r2SCAN meta-GGA gives BaAl2TiO6 [C2/c] an elastic constant C46 of 28.6 GPa. r2SCAN meta-GGA gives perovskite dysprosium orthogallate an elastic constant C11 of 318 GPa, an elastic constant C12 of 156 GPa, an elastic constant C13 of 148 GPa, an elastic constant C22 of 303 GPa, an elastic constant C23 of 143 GPa and an elastic constant C33 of 327 GPa. r2SCAN meta-GGA gives Ca2Pt2Au [Immm] an elastic constant C11 of 171 GPa, an elastic constant C12 of 113 GPa, an elastic constant C13 of 46.3 GPa, an elastic constant C22 of 157 GPa, an elastic constant C23 of 56.0 GPa and an elastic constant C33 of 126 GPa. r2SCAN+rVV10 gives C3H6BiN9O [P21/c] an elastic constant C44 of 14.3 GPa, an elastic constant C55 of 6.2 GPa, an elastic constant C66 of 9.1 GPa, an elastic constant C15 of -1.3 GPa, an elastic constant C25 of -0.7 GPa and an elastic constant C35 of 3.5 GPa. r2SCAN+rVV10 predicts that C5H6N3Br [P-1] has an elastic constant C44 of 3.9 GPa, an elastic constant C55 of 4.0 GPa, an elastic constant C66 of 6.9 GPa, an elastic constant C14 of 0.2 GPa, an elastic constant C15 of 0.2 GPa and an elastic constant C16 of -0.8 GPa. r2SCAN meta-GGA gives CaCoSn2 [Cmcm] an elastic constant C44 of 40.9 GPa, an elastic constant C55 of 68.1 GPa and an elastic constant C66 of 41.7 GPa. r2SCAN meta-GGA predicts that Pt2InBi [P-6m2] has an elastic constant C11 of 161 GPa, an elastic constant C12 of 115 GPa, an elastic constant C13 of 84.4 GPa, an elastic constant C33 of 253 GPa and an elastic constant C44 of 50.7 GPa. r2SCAN meta-GGA predicts that Ca2Ir2GaGe3 [Cm] has an elastic constant C11 of 108 GPa, an elastic constant C12 of 46.9 GPa, an elastic constant C13 of 28.7 GPa, an elastic constant C22 of 185 GPa, an elastic constant C23 of 96.8 GPa and an elastic constant C33 of 104 GPa. r2SCAN+rVV10 gives C18H13NO [C2/c] an elastic constant C11 of 23.4 GPa, an elastic constant C12 of 9.3 GPa, an elastic constant C13 of 4.1 GPa, an elastic constant C22 of 28.2 GPa, an elastic constant C23 of 6.1 GPa and an elastic constant C33 of 20.2 GPa. r2SCAN meta-GGA predicts that CsBe2(HPO4)(PO4) [P-1] has an elastic constant C11 of 103 GPa, an elastic constant C12 of 25.9 GPa, an elastic constant C13 of 23.9 GPa, an elastic constant C22 of 142 GPa, an elastic constant C23 of 39.7 GPa and an elastic constant C33 of 101 GPa. r2SCAN meta-GGA predicts that Sr3Si8P14 [P21/c] has an elastic constant C11 of 134 GPa, an elastic constant C12 of 23.3 GPa, an elastic constant C13 of 27.2 GPa, an elastic constant C22 of 94.8 GPa, an elastic constant C23 of 37.0 GPa and an elastic constant C33 of 109 GPa. r2SCAN meta-GGA predicts that Sr5YIn6 [Immm] has an elastic constant C44 of 32.1 GPa, an elastic constant C55 of 7.6 GPa and an elastic constant C66 of 26.1 GPa.